HSE06+D3(BJ) gives a Cl substitutional on S (site 3 of 3) in TaMo3S6Se2 (P-6m2) (1/18 substitution) a D(E) averaged from about 0.4 eV below to about 0.4 eV above E_F of 0.257 states/eV per atom.